compound, symmetry, method, remark, result
CuSrAsF7, Pc, r²SCAN+rVV10, -, largest atomic moment 0.73 μB; magnetisation 0.00 T; lead of parallel spins over the best other order -10 meV per magnetic atom
Ni9Li24Ge2O25, P-31m, r²SCAN+U, the magnetic order is undecided, largest atomic moment 1.68 μB; magnetisation 0.12 T; lead of parallel spins over the best other order -63 meV per magnetic atom
Co2Mo2Zr3Si2, P-6m2, DFT (r2SCAN), the magnetic order is undecided, largest atomic moment 1.89 μB; magnetisation 0.28 T; size of the spin polarisation at Fermi level 22 %; lead of parallel spins over the best other order 2 meV per magnetic atom
Ga2RuO5, P2/m, DFT (r2SCAN), -, largest atomic moment 1.14 μB; magnetisation 0.00 T
WFeBa3N5, P2_1, DFT (r2SCAN), -, largest atomic moment 3.11 μB; magnetisation 0.00 T; lead of parallel spins over the best other order -546 meV per magnetic atom
Mn2GaGe, I4mm, DFT (r2SCAN), -, largest atomic moment 3.53 μB; magnetisation 0.00 T; size of the spin polarisation at Fermi level 28 %; lead of parallel spins over the best other order -161 meV per magnetic atom
Ti2CoY2N5, C2/m, DFT (r2SCAN), -, largest atomic moment 1.81 μB; magnetisation 0.01 T; size of the spin polarisation at Fermi level 7 %; lead of parallel spins over the best other order -8 meV per magnetic atom
Th4FeCoC4H2, Pmmm, DFT (r2SCAN), -, largest atomic moment 2.25 μB; magnetisation 0.00 T; size of the spin polarisation at Fermi level 0.00 %; lead of parallel spins over the best other order -47 meV per magnetic atom